First-principles data

Formula, Case, Theory, Remark, Result
an isolated pair of neutral V and Cr atoms, "lowest electronic state found, relative to the separate atoms", scalar-relativistic CCSD(T), not checked against measurements, interaction energy at a separation of 0.6 Å 527.4 eV; interaction energy at a separation of 0.7 Å 277.9 eV; interaction energy at a separation of 0.8 Å 151.9 eV; interaction energy at a separation of 0.9 Å 85.58 eV; interaction energy at a separation of 1 Å 48.19 eV; interaction energy at a separation of 1.1 Å 25.84 eV
isolated neutral Ca–Ga atom pair, "lowest electronic state found, relative to the separated-atom limit", scalar-relativistic MP2, not checked against measurements, interaction energy at a separation of 0.2 Å 11422.1 eV; interaction energy at a separation of 0.25 Å 6965.0 eV; interaction energy at a separation of 0.3 Å 4494.9 eV; interaction energy at a separation of 0.35 Å 3063.5 eV; interaction energy at a separation of 0.4 Å 2188.8 eV; interaction energy at a separation of 0.45 Å 1603.2 eV